* TiNbC2 in R3m: vdW-DF3-opt2 electronic density of states near the Fermi level (within about 0.2 eV) 0.477 states/eV per atom, average electron speed at the Fermi level 3.193 10⁵ m/s
* ordered LiBeP<sub>0.5</sub>As<sub>0.5</sub> in P-6m2, No. 187: PET-OMat-S (machine-learned potential) ΔH<sub>f</sub> -0.49 eV atom⁻¹
* ordered W<sub>0.25</sub>Mo<sub>0.75</sub>S<sub>0.25</sub>Se<sub>1.75</sub> in P3m1, No. 156, P = 3 GPa: rVV10 volume per atom 19.9 Å³ per atom
* MgAgPdZn in F-43m, No. 216: PBEsol C<sub>44</sub> 66.69 GPa, Drude plasma energy ħω_p averaged over directions 8.454 eV, direction-averaged resistivity scaling figure of merit (ρ<sub>0λ</sub>) 7.978 10⁻¹⁶ Ω m², Hill-averaged Poisson ratio 0.382
* SrAgPt<sub>2</sub>Sn in I-4m2, No. 119: GAM ΔH<sub>f</sub> -0.35 eV atom⁻¹
* Cu3Ni3Sn2 in Fmmm, +1.5% biaxial strain in the (100) plane: r2SCAN largest Cu–ligand distance in the first coordination shell 2.728 Å, strain perpendicular to the (100) plane -2.175 %
* LuCuIn3 in I4mm: WC ΔH<sub>f</sub> -0.13 eV atom⁻¹
* Ca<sub>3</sub>Mg<sub>3</sub>La<sub>4</sub> in P2/m, No. 10: HISS (remark: doubtful: the cells may differ in a second way, such as a distortion that only some of them made, so their differences needn't come from the stated change) volume per atom 36.0 Å³ per atom
* ordered Sn<sub>1.5</sub>Si<sub>1.5</sub>Pb in P3m1, No. 156: r2SCAN volume per atom 30.5 Å³ per atom
* AgMn<sub>2</sub>TlTe<sub>4</sub> in I-42m, No. 121: SevenNet-l3i5 (machine-learned potential) shear modulus (VRH average) 9.53 GPa, E<sub>Hill</sub> 26.59 GPa, Hill-averaged Poisson ratio 0.395, isotropic aggregate V<sub>P</sub> 3.096 km/s, isotropic aggregate V<sub>S</sub> 1.291 km/s, Debye characteristic temperature from elastic data 134.4 K
* LaIrGa<sub>5</sub> in P4/mmm, No. 123: vdW-DF2 (remark: without LO-TO splitting) ω<sub>max</sub>(Γ) 195 cm-1
* AgCu2Ga in P4/mmm: PBEsol electronic density of states near the Fermi level (within about 0.2 eV) 0.292 states/eV per atom, average electron speed at the Fermi level 10.68 10⁵ m/s, shear modulus (VRH average) 36.00 GPa, E<sub>Hill</sub> 99.20 GPa, C<sub>11</sub> 173.5 GPa, C<sub>12</sub> 99.47 GPa